Q: What does r2SCAN+rVV10 give for the etch step (*Ge)(*GeH)2Ge(OH) + HF(g) → (*Ge)(*GeH)GeF(OH) + *GeH2 (HF breaking the Ge-Ge chain bond) on Ge(110) with a monolayer of H (one on each outermost Ge atom) (1.36 nm² cell) (remark: its k-points omit Γ, so the gap may be too wide)?
A: The E_HOMO (slab, before reaction, vs. vacuum) is -5.12 eV and the pre-reaction lowest unoccupied energy level of the slab with respect to vacuum is -3.00 eV.